Computed values

We ran r2SCAN shifted to the HSE06 gap on Cd2PCl2 (space group P21/c) and found that its refractive index n for 589 nm light polarised almost normal to the a–b plane is 2.37, its RI at 589 nm (along b) is 2.38 and its refractive index at 589 nm in a direction 3° from the a axis is 2.38.